Computed values

| compound | space group | case | functional | remark | result |
|---|---|---|---|---|---|
| AgCu2BiF8 | I-4 | -2.4% uniaxial strain along [110] | r2SCAN meta-GGA | - | energy relative to the unstrained cell 2.677 meV/atom; uniaxial stress, positive in tension -2.444 GPa |
| ScNi<sub>3</sub>Ga<sub>2</sub> | No. 194 | -3% uniaxial deformation along [0001] | PET-OMat-S (machine-learned potential) | - | energy relative to the unstrained cell 5.931 meV/atom; uniaxial stress, positive in tension -4.700 GPa |
| chalcopyrite copper gallium selenide | No. 122 | [110], [001] shear strain component = +2.4% | DFT (PBEsol) | - | energy relative to the unstrained cell 1.599 meV/atom; shear stress 0.985 GPa |
| tin monoselenide | No. 87 | (001) biaxial strain, ε<sub>∥</sub> = +1.6%, ε<sub>⊥</sub> = 0 | PET-OMat-S (machine-learned potential) | - | energy relative to the unstrained cell 0.865 meV/atom; mean in-plane stress, positive in tension 0.237 GPa |
| Ga2Al3P5 | Cm | -1.5% uniaxial strain along [100] | rSCAN | - | energy relative to the unstrained cell 2.374 meV/atom; uniaxial stress, positive in tension -2.417 GPa |
| NbAu | No. 123 | (001) biaxial strain, ε<sub>∥</sub> = +2%, ε<sub>⊥</sub> = 0 | PET-OMat-S (machine-learned potential) | - | energy relative to the unstrained cell 16.53 meV/atom; mean in-plane stress, positive in tension 7.328 GPa |
| Ti<sub>5</sub>TaSb<sub>2</sub> | No. 115 | -1% uniaxial deformation along [001] | MACE-MPA-0 (machine-learned potential) | - | energy relative to the unstrained cell 1.147 meV/atom; uniaxial stress, positive in tension -2.105 GPa |
| RhC<sub>6</sub>N<sub>6</sub>H<sub>3</sub> | No. 162 | under biaxial strain of -1.2% in the (0001) plane | r2SCAN meta-GGA | - | energy relative to the unstrained cell 0.208 meV/atom; mean in-plane stress, positive in tension -0.207 GPa |
| CoPtCu5 | R3m | +2.4% biaxial strain in the (0001) plane, other dimensions held | r2SCAN meta-GGA | doubtful | energy relative to the unstrained cell 18.58 meV/atom |
| BaZnPb<sub>2</sub> | No. 139 | +1.5% uniaxial deformation along [110] | MACE-MPA-0 (machine-learned potential) | - | energy relative to the unstrained cell 0.649 meV/atom; uniaxial stress, positive in tension 0.438 GPa |
| ordered RbMg<sub>0.5</sub>Cd<sub>0.5</sub>F<sub>3</sub> | No. 225 | (001) biaxial strain, ε<sub>∥</sub> = +2%, ε<sub>⊥</sub> = 0 | SevenNet-l3i5+D3(BJ) (machine-learned potential) | - | energy relative to the unstrained cell 5.714 meV/atom; mean in-plane stress, positive in tension 2.776 GPa |
| Nb<sub>6</sub>Cr | No. 12 | (010) biaxial strain, ε<sub>∥</sub> = +3%, ε<sub>⊥</sub> = 0 | PET-MAD-S 1.6 (machine-learned potential) | - | energy relative to the unstrained cell 26.93 meV/atom; mean in-plane stress, positive in tension 8.290 GPa |
| Ruddlesden-Popper Ba<sub>2</sub>ZrO<sub>4</sub> | - | +2% uniaxial deformation along [001] | DFT-LDA | - | energy relative to the unstrained cell 3.428 meV/atom; uniaxial stress, positive in tension 3.421 GPa |
| FeCoPd<sub>4</sub>Ni<sub>5</sub> | No. 8 | under biaxial strain of +3% in the (001) plane | EAM (force field) | - | energy relative to the unstrained cell 12.34 meV/atom; mean in-plane stress, positive in tension 4.842 GPa |
| Na<sub>2</sub>AgTlF<sub>6</sub> | No. 146 | under biaxial strain of -3% in the (11-20) plane | r2SCAN meta-GGA | - | energy relative to the unstrained cell 5.056 meV/atom; mean in-plane stress, positive in tension -1.591 GPa |
| Ca<sub>3</sub>Zn<sub>2</sub>Ga | No. 164 | (10-10) biaxial strain, ε<sub>∥</sub> = +1%, ε<sub>⊥</sub> = 0 | MACE-MPA-0 (machine-learned potential) | - | energy relative to the unstrained cell 1.192 meV/atom; mean in-plane stress, positive in tension 0.750 GPa |
| ErTi<sub>2</sub>Ga<sub>4</sub> | No. 139 | under biaxial strain of +0.5% in the (001) plane | SevenNet-0 (machine-learned potential) | - | energy relative to the unstrained cell 0.288 meV/atom; mean in-plane stress, positive in tension 0.514 GPa |
| Mn<sub>2</sub>Ru<sub>5</sub>RhGa<sub>4</sub> | No. 8 | (010) biaxial strain, ε<sub>∥</sub> = +3%, ε<sub>⊥</sub> = 0 | CHGNet 0.3.0 (machine-learned potential) | not the ground state | energy relative to the unstrained cell 28.54 meV/atom; mean in-plane stress, positive in tension 10.29 GPa |
| kesterite Ag<sub>2</sub>ZnSiS<sub>4</sub> | - | under biaxial strain of -4.5% in the (001) plane | SevenNet-l3i5 (machine-learned potential) | - | energy relative to the unstrained cell 17.57 meV/atom; mean in-plane stress, positive in tension -3.001 GPa |
| AgCuHgGeTe<sub>4</sub> | No. 82 | -0.8% uniaxial deformation along [110] | DFT (PBEsol) | - | energy relative to the unstrained cell 0.272 meV/atom; uniaxial stress, positive in tension -0.357 GPa |
| Hf<sub>5</sub>Os<sub>4</sub>Co | No. 123 | (001) biaxial strain, ε<sub>∥</sub> = +3%, ε<sub>⊥</sub> = 0 | DFT (PBEsol) | - | energy relative to the unstrained cell 46.67 meV/atom; mean in-plane stress, positive in tension 14.25 GPa |
| nevskite (bismuth monoselenide) | - | +1.5% uniaxial deformation along [1-100] | SevenNet-l3i5+D3(BJ) (machine-learned potential) | - | energy relative to the unstrained cell 0.627 meV/atom; uniaxial stress, positive in tension 0.471 GPa |
| Sn<sub>4</sub>Si<sub>9</sub>C | No. 8 | -1.6% uniaxial deformation along [001] | BEEF-vdW | - | energy relative to the unstrained cell 2.576 meV/atom; uniaxial stress, positive in tension -2.275 GPa |
| Na<sub>3</sub>TeF | No. 221 | under biaxial strain of +0.5% in the (001) plane | r2SCAN meta-GGA | - | energy relative to the unstrained cell 0.645 meV/atom; mean in-plane stress, positive in tension 0.406 GPa |
| Ti3Co5 | Cmmm | +1% uniaxial strain along [001], other dimensions held | MACE-MPA-0 (machine-learned potential) | - | energy relative to the unstrained cell 0.997 meV/atom; uniaxial stress, positive in tension 2.563 GPa |
| In<sub>2</sub>Al<sub>5</sub>As<sub>4</sub>Sb<sub>3</sub> | No. 160 | +1.5% uniaxial deformation along [0001] | DFT (PBEsol) | - | energy relative to the unstrained cell 1.843 meV/atom; uniaxial stress, positive in tension 1.461 GPa |
| CuNbO<sub>3</sub> | No. 12 | +3% uniaxial deformation along [100] | r2SCAN meta-GGA | - | energy relative to the unstrained cell 2.596 meV/atom; uniaxial stress, positive in tension 2.329 GPa |
| ScZn3AlO6 | R3m | -0.75% biaxial strain in the (11-20) plane | DFT (PBEsol) | - | energy relative to the unstrained cell 1.248 meV/atom; mean in-plane stress, positive in tension -1.954 GPa |
| C<sub>6</sub>H<sub>9</sub>N<sub>3</sub>S<sub>2</sub> | No. 4 | under biaxial strain of -1.2% in the (001) plane | r2SCAN+D3(BJ) | - | energy relative to the unstrained cell 0.212 meV/atom; mean in-plane stress, positive in tension -0.227 GPa |
| trititanium aluminide | No. 194 | (11-20) biaxial strain, ε<sub>∥</sub> = +1%, ε<sub>⊥</sub> = 0 | r2SCAN meta-GGA | - | energy relative to the unstrained cell 2.898 meV/atom; mean in-plane stress, positive in tension 2.764 GPa |
| BaCu2O2 | I41/amd | +1% biaxial strain in the (001) plane | optB88-vdW | - | energy relative to the unstrained cell 0.907 meV/atom; mean in-plane stress, positive in tension 0.870 GPa |
| Hf<sub>8</sub>NiPd | No. 123 | -1% uniaxial deformation along [110] | MACE-MPA-0 (machine-learned potential) | - | energy relative to the unstrained cell 0.493 meV/atom; uniaxial stress, positive in tension -0.772 GPa |